{"formula": "ordered Na0.5Li0.5HS", "sg": "C2", "xc": "PET-OMAD-S (machine-learned potential)", "remark": "without LO-TO splitting", "highest optical phonon frequency at Γ [cm^-1]": 2527}